DFT results

Within r²SCAN on HSE06 geometries, a magnesium-on-silicon substitution (MgSi) in beta-Si3N4 (charge 0, spin 1, about Cs symmetry, nucleus: N with 3 Si at 1.72 to 1.74 Å, 5.58 Å from the atom with the most spin, mean of 2 alike) (remark: in a test radical the isotropic part was over 25% off the all-electron value) is found to have an isotropic ¹⁴N hyperfine coupling a of 1.30 MHz and an axial ¹⁴N hyperfine coupling b (A∥ = a + 2b) of 0.91 MHz.